{"formula": "InGaZnO4 (amorphous, quench rate = 3 K/ps)", "case": "Ga atom (bonded to 5 O; 3.91 Å from the defect) at an O vacancy holding one H (charge +1; as H on metal; the missing O was bonded to 1 In, 1 Ga and 2 Zn; nearest metals Ga at 1.9 Å, Zn at 2.1 Å, Zn at 2.5 Å, In at 2.6 Å and Ga at 3.5 Å)", "xc": "r²SCAN", "remark": "such values missed their lab check; a learned potential made the glass", "quadrupole coupling C_Q of ⁷¹Ga [MHz]": 18.6, "field-gradient asymmetry η": 0.33}
{"formula": "the reaction SiClF* → SiCl* + F* on Si-terminated NbSi2(10-12)", "xc": "RPBE//rev-vdW-DF2", "remark": "the surface itself rearranges", "activation barrier from the adsorbed reactant [eV]": 0.61}
{"formula": "methyl-terminated amorphous SiO2 with residual OH (2.8 Si-CH3 and 1.4 OH per nm²), a model of SiOCH", "case": "reaction O-H* + Ru(tmm)(CO)3 → O-Ru(CO)3(tmm·H)* (Ru(tmm)(CO)3 = tricarbonyl(trimethylenemethane)ruthenium) at a full inhibitor layer of butylphosphonic acid (bound by BuPO3H2 + OH* → PC4H10O3* + H2O; 0.7 per nm²), 1.45 nm² cell", "xc": "r2SCAN+rVV10", "remark": "one patch of a glass that a learned potential made; the slab may have a lower form", "Bader charge of the reacting O atom at the transition state [e]": -1.47, "Bader charge of the reacting H atom at the transition state [e]": 0.60, "Bader charge of the reacting Ru atom at the transition state [e]": 0.95, "Bader charge of the reacting C atom at the transition state [e]": -0.14}
{"formula": "cubic In2O3", "case": "substitutional Ni on the In site, on the In site with 6 O neighbours at a mean 2.18 Å, net spin 1 μB at charge 0 and 2 μB at charge -1", "xc": "HISS", "remark": "the host also self-traps holes; from an extrapolated curve; such barriers missed their lab check, and real ones can be far lower", "classical capture barrier from the configuration-coordinate curves (hole capture at charge -1) [eV]": 0.09}
{"formula": "a-InGaZnO (In:Ga:Zn = 1:1:4)", "case": "O atom (bonded to 2 In and 1 Zn; 1.81 Å from the defect) at interstitial H (charge +1; as a hydroxyl; nearest metals In at 2.5 Å, Zn at 2.5 Å, Zn at 2.5 Å, Zn at 2.7 Å and In at 2.8 Å)", "xc": "HSE06 on r2SCAN geometries", "remark": "such values missed their lab check; a learned potential made the glass; includes a lasting rearrangement of the glass", "quadrupole coupling C_Q of ¹⁷O [MHz]": 3.66}
{"formula": "neutral Mg atom interacting with a neutral Ba atom in vacuum", "case": "lowest electronic state found, relative to the separate atoms", "xc": "scalar-relativistic Hartree-Fock", "remark": "not checked against measurements", "interaction energy (0.2 Å apart) [eV]": 11547.4, "interaction energy (0.25 Å apart) [eV]": 7135.4, "interaction energy (0.3 Å apart) [eV]": 4756.2, "interaction energy (0.35 Å apart) [eV]": 3288.3, "interaction energy (0.4 Å apart) [eV]": 2318.3, "interaction energy (0.45 Å apart) [eV]": 1682.4}
{"formula": "β-Si3N4(0001) terminated with 6.0 NH2 and 6.0 NH groups per nm²", "case": "reaction N-H* + SiMe3(NEt2) → N-SiMe3* + HNEt2 (first ligand exchange), 1.50 nm² cell", "xc": "rev-vdW-DF2//r2SCAN+rVV10", "remark": "r2SCAN+rVV10 missed its lab check on barriers; a higher saddle may lie on the way; the by-product is still bonded", "reverse barrier (from the adsorbed products) [eV]": 0.06}
{"formula": "the reaction CH2CHCO* → CHCHCO* + H* on Co(0001)", "xc": "harmonic transition-state theory on r2SCAN+rVV10//rev-vdW-DF2", "remark": "the same calculation in rev-vdW-DF2 missed its lab check on barriers", "log10 of the forward rate constant in s⁻¹ (200 °C)": 8.5, "log10 of the forward rate constant in s⁻¹ (300 °C)": 9.4, "log10 of the forward rate constant in s⁻¹ (400 °C)": 10.0, "log10 of the backward rate constant in s⁻¹ (300 °C, per site at unit coverages)": 8.1}
{"formula": "the gas-phase reaction GeH3Cl → GeH2 + HCl", "xc": "CCSD(T)//PBE0-D3(BJ)", "remark": "not checked against measurements", "reaction enthalpy at 298 K [kJ/mol]": 208.7}
{"formula": "clean Si(100)-p(2×2) surface with asymmetric dimers", "case": "C atom (bonded to 3 H and N; one of 2 alike) of intact adsorbed HNMe2, coverage 0.85 per nm²", "xc": "PBEsol ΔSCF on r2SCAN+rVV10 geometries", "remark": "not checked against measurements", "core-level C 1s binding-energy shift (relative to C bonded to 3 H and N in gaseous HNMe2) [eV]": -0.02}
{"formula": "gas-phase reaction Ru(EtCp)(dmpd) + HF → Ru(dmpd)F + EtCpH", "case": "dmpd: 2,4-dimethylpentadienyl", "xc": "transition-state theory on ωB97M-V//PBE0-D3(BJ)", "remark": "not checked against measurements; the saddle lies below the separated products; the barrier from the reactants' complex may be much higher", "log10 of the rate per molecule in s⁻¹ under 100 Pa of the co-reactant (200 °C)": -13.3, "log10 of the rate per molecule in s⁻¹ under 100 Pa of the co-reactant (300 °C)": -10.1, "log10 of the rate per molecule in s⁻¹ under 100 Pa of the co-reactant (400 °C)": -8.2}
{"formula": "ScSi", "sg": "Cmcm, No. 63", "case": "0.2 at.% excess Si", "xc": "r2SCAN + dilute-defect thermodynamics", "remark": "this method missed its lab check on diffusion in compounds; a lower path may exist", "effective activation energy at 300 °C of diffusion by the Si antisite-vacancy pair, formation plus migration (along c) [eV]": 2.13}